Formula & System & Method & Remark & ε$_{max}$ (in-plane principal, vs. bulk, tensile > 0) [%] & Energy released on relaxing the in-plane lattice parameters [meV per cation] \\
\hline
a free-standing (001) film of 6 cation layers cut from tetragonal (P42/nmc) ZrO2 & indexed on a 3.6 × 3.6 × 5.2 Å cell, in-plane lattice relaxed, with areas as cut, bare & r2SCAN+rVV10 & not checked against measurements; the film left that phase as it relaxed, and what it became depends on the search & 7.99 & 121.8 \\